DFT results

NiGa2P3 (No. 8)
functional: GGA-PBEsol
energy of formation: -0.2 eV/atom

Ni2CoSn (F-43m)
functional: GGA-PBEsol
remark: doubtful
density of states within about 0.2 eV of the Fermi level: 1.450 states/eV per atom